DFT (LDA) predicts that FeGa2Te4 (P-42m) (-1% biaxial strain in the (001) plane) has a net magnetization of 0.00 Bohr magnetons per atom. DFT-PBE gives AlCo (Pm-3m) (on the lattice of HfCo) a net magnetization of 0.20 Bohr magnetons per atom.